Calculated properties

compound & case & method & remark & (+4/+3) charge transition level above the a-In2O3 VBM [eV] \\
\hline
Fe substituting for In near the a-HfO2/a-In2O3 interface & 3.0 Å into the amorphous In2O3 from interface 1 & HISS & one site in one model; one charge is only metastable; the glass itself may hold the carrier; includes a wider rearrangement of the stack; involves a charge at which the stack's own anions bond to each other & -0.46 \\